Formula & Symmetry & System & Theory & Theoretical gap between the highest occupied and lowest unoccupied levels [eV] \\
\hline
PbSnSSe & #25 & Sb incorporated on the Se sublattice, 1/8 substitution & PBEsol & 0.000 \\
BiSbSeTe2 & P21/m & As substituting for Te (next to 2 Bi and 1 Sb), 12.5% As & PBE+D3 & 0.000 \\